Simulation summary

According to HSE06 hybrid DFT, an ultrathin sheet of GeBi2Te4 (space group No. 160) (1-layer) (remark: doubtful) has an electron affinity of 4.2 eV.

According to PBE+D3(BJ), the Ga2BAs3(11-20) surface (space group No. 156) (5.8 Å thick film) has an electron affinity of 4.9 eV.

According to GGA-PBEsol, the (11-20) surface of nickel(II) metaphosphate (NiP2O6) (space group No. 162) (9.0 Å thick film) (remark: not the ground state) has an electron affinity of 6.0 eV.

At the GGA-PBEsol level, the PbCdSSe(11-20) surface (space group No. 160) (8.3 Å thick film) shows an electron affinity of 3.6 eV.